Computed values

Compound & Symmetry & System & Functional & Remark & Result \\
\hline
GaRu$_{5}$Ti$_{4}$(110) surface & P4/mmm & slab thickness = 4.3 Å & HSE12s & - & N(E) within ~0.2 eV of E$_{F}$ 0.809 states/eV per atom \\
GaZn$_{2}$Co$_{2}$ & P4/mbm & - & DFT (r2SCAN) & - & volume per atom 12.9 A^3/atom \\
Zn$_{2}$Hg$_{2}$MgTe$_{5}$ & R3m & - & DFT-PBEsol & - & heat of formation -0.36 eV/atom \\
strontium nickelate(10$\bar{1}$0) surface & P6$_{3}$mc & slab thickness = 4.6 Å & DFT-PBEsol & - & VBM depth below vacuum 3.84 eV \\
GaTi$_{3}$ & Pm$\bar{3}$m & - & r2SCAN+SOC & - & computed E$_{gap}$ 0.00 eV \\
SnY$_{5}$Te$_{4}$ & I4/m & - & hybrid DFT (HSE06) & - & N(E) within ~0.4 eV of E$_{F}$ 0.412 states/eV per atom \\
RuCuAl3 & I4mm & (110) surface, 4.4 Å film & MVS & - & computed E$_{gap}$ 0.00 eV \\
Ba$_{5}$O$_{4}$(100) surface & I4/m & slab thickness = 8.7 Å & MACE-MPA-0 (machine-learned potential) & - & γ$_{surf}$ 0.15 J m-2 \\
GaNiZr$_{4}$(100) surface & I422 & slab thickness = 10.0 Å & DFT-PBEsol & - & vacuum work function 3.23 eV \\
Al$_{2}$GaCa$_{2}$(010) surface & C2/m & slab thickness = 6.7 Å & HSE03 & doubtful: it includes the strain energy of another functional's geometry & γ$_{surf}$ 0.89 J m-2 \\
Zn$_{3}$Si$_{3}$WO$_{12}$ & R3 & mercury on the zinc site, sublattice concentration 1/6 & hybrid DFT (HSE06) & - & energy of substitution 2.75 eV \\
Ru$_{2}$LaSi$_{2}$N(100) surface & I4/mmm & slab thickness = 6.1 Å & SCAN+rVV10 & doubtful: it includes the strain energy of another functional's geometry & γ$_{surf}$ 2.29 J m-2 \\